{"compound": "wurtzite AlN", "space_group": "P63mc", "system": "interstitial Li, charge +1", "method": "HSE06", "distance from Li to N (the 4th to 6th nearest N) [Å]": 2.43, "stretching force constant between Li and N (the 4th to 6th nearest N) [eV/Å²]": -1.3}